Computed values

## 2H-ZnS
PBEsol on HSE06 bands+SOC results
electron mobility at 300 K (mean over directions): 434.0 cm²/(V s)
electron mobility at 300 K (in the basal plane): 421.6 cm²/(V s)
electron mobility at 300 K (along c): 458.9 cm²/(V s)
electron mobility at 300 K (along the stress): 421.6 cm²/(V s)
electron mobility at 300 K (across the stress, on average): 440.2 cm²/(V s)
hole mobility at 300 K (mean over directions): 37.29 cm²/(V s)
observed: ZnS (phase not stated): electron mobility 180 cm²/(V s) (300 K, high purity); ZnS (wurtzite, P63mc): electron mobility 165 cm²/(V s) (along c, drift mobility); ZnS (α, wurtzite, P63mc): electron mobility 165 cm²/(V s) (in the basal plane); ZnS (β, zincblende, F-43m): hole mobility 10 cm²/(V s)

## ZnCuAs (space group P6_3mc), ε_biax = +1.6% in the (11-20) plane
HSE06 results
volume: 19 Å³/atom

## Y2SiSe (space group R-3m)
r2SCAN results
density of states within about 0.2 eV of the Fermi level: 0.172 states/eV per atom
mean Fermi velocity: 5.026 10⁵ m/s
Drude plasma energy (mean over directions): 2.147 eV
Drude plasma energy (in the basal plane): 2.254 eV
Drude plasma energy (along c): 1.913 eV
resistivity times mean free path, ρλ (mean over directions): 60.39 10⁻¹⁶ Ω m²

## Cd5STe4 (space group R3m), -1.6% strain applied along the [1-100] axis
MN12-SX results
calculated band gap: 1.0 eV